First-principles data

La5Se7 in C2/m, No. 12 | r2SCAN+rVV10 | plasma frequency ωp: 1.75 eV | RMS Fermi velocity: 4.72 ×10⁵ m/s | electrical resistivity times electron MFP: 77.0 ×10⁻¹⁶ Ω m² | lowest Drude plasma frequency: 0.84 eV | max. plasma freq.: 2.62 eV | electrical resistivity times electron mean free path (ρ·λ) for transport along the best axis: 36.0 ×10⁻¹⁶ Ω m²
Co4FeSc in F-43m, No. 216 | r²SCAN | shear modulus G: 46.9 GPa | Young's modulus: 129 GPa | Poisson's coefficient ν: 0.37 | density ρ: 7.37 g/cc | bulk modulus (K): 166 GPa | AU: 1.4
Cr3O8Sr2Y in P4/mmm, No. 123 | r2SCAN+U | compression modulus: 151 GPa
CaCo3B2 in P6/mmm | r²SCAN | reflectivity at 450 nm: 42 % | reflectivity at 550 nm: 42 % | reflectivity at 633 nm: 48 % | reflectivity at 650 nm: 48 %
AlAu4Ti in Cmmm, No. 65 | r²SCAN | Ti 3d orbital occupancy per atom: 2.9 | occupied Ti 3d band centre relative to EF: -2.61 eV | Au 5d orbital occupancy per atom: 9.6 | occupied Au 5d band centre relative to EF: -5.55 eV | Al 3p orbital occupancy per atom: 2.6 | occupied Al 3p band centre relative to EF: -4.76 eV
F3Mn2O in Cmcm, No. 63 | r2SCAN+U | mh* (∥ b): 1.0 mₑ | mh* along c: 4.0 mₑ | a-axis hole mass mh,a: 7.4 mₑ
MgNpRb2S4 in P2/m, No. 10 | r2SCAN+rVV10 | Rb 4p orbital occupancy per atom: 6.0 | VBM-referenced center of mass of the occupied Rb 4p partial DOS: -10.74 eV | Np 6d orbital occupancy per atom: 2.3 | Np 5f orbital occupancy per atom: 3.9 | VBM-referenced center of mass of the occupied Np 5f partial DOS: -0.66 eV | S 3p orbital occupancy per atom: 4.9
Rh9Ti2Zn in P4/mmm, No. 123 | r²SCAN | spectral width of the indefinite-permittivity range: 0.00 eV | ⟨ε2^inter⟩ (800–2500 nm): 65
C11H9N5S in P-1, No. 2 | r2SCAN+rVV10 | second-order elastic constant C24: -15.4 GPa | second-order elastic constant C25: 0.7 GPa | second-order elastic constant C26: -1.9 GPa | second-order elastic constant C34: -28.8 GPa | second-order elastic constant C35: 4.3 GPa | second-order elastic constant C36: -4.2 GPa
O6ThV2 in C2/m, No. 12 | r2SCAN+U | magnitude of CQ(V): 3.94 MHz | position of the highest-frequency peak in the vanadium NQR spectrum: 0.836 MHz
KTP-type potassium vanadyl phosphate | r2SCAN+U | conduction-band effective mass: 4.80 mₑ
BiCs3Te6Tm2 in C2/m, No. 12 | r2SCAN+rVV10 | me* (DOS): 1.2 mₑ | effective conduction band density of states (300 K): 3.2e+19 cm⁻³ | energy of the next conduction band above the lowest one: 0.24 eV | hole mass: 1.4 mₑ | density of states effective mass of holes: 3.8 mₑ | effective density of states at the valence band edge at room temperature: 1.8e+20 cm⁻³